Calculated properties

formula, system, method, remark, result
a 2-atom Ru cluster on bare rutile TiO2(110), "lowest form found, unreacted with the surface", HSE06+D3(BJ)//r²SCAN+rVV10, the same calculation in r2SCAN+rVV10 missed its lab check; depends on the slab's thickness, binding energy per atom against free atoms (positive if bound) 2.97 eV
Mn_6 cluster on monolayer MoTe2, "lowest form found, unreacted with the surface", rev-vdW-DF2, the same calculation in r2SCAN+rVV10 missed its lab check; rests on an intact structure that is metastable against reacting with the surface; its magnetic state differs between methods, binding energy per atom against free atoms (positive if bound) 1.86 eV; energy to split into adsorbed clusters of 3 and 3 atoms 0.28 eV
a 4-atom Sn cluster on monolayer MoSe2, "lowest form found, unreacted with the surface", rev-vdW-DF2, "the same calculation in r2SCAN+rVV10 missed its lab check; a much lower form may have been missed; the program warned about an electronic state; the heaped form may be barely stable, or a saddle; the flat form isn't level", binding energy per atom against free atoms (positive if bound) 2.53 eV
"Sb3 supported on trimethylsilylated α-cristobalite SiO2(101) with OSiMe3 and OH surface densities of 2.4 and 2.4 nm⁻², respectively", "lowest form found, unreacted with the surface", rev-vdW-DF2, the same calculation in r2SCAN+rVV10 missed its lab check; may include a change of the surface itself; an atom lies within the surface, binding energy per atom against free atoms (positive if bound) 2.03 eV
supported Pt_2 cluster on θ-TaN(0001) terminated by a complete NH layer at the next N positions, "lowest form found, unreacted with the surface", DFT-PBEsol, the same calculation in r2SCAN+rVV10 missed its lab check; rests on an intact structure that is metastable against reacting with the surface; the program warned about an electronic state; an idealized termination, binding energy per atom against free atoms (positive if bound) 3.24 eV
Sn_2/h-BN monolayer, "lowest form found, unreacted with the surface", DFT-PBEsol, the same calculation in r2SCAN+rVV10 missed its lab check; the program warned about an electronic state, binding energy per atom against free atoms (positive if bound) 1.50 eV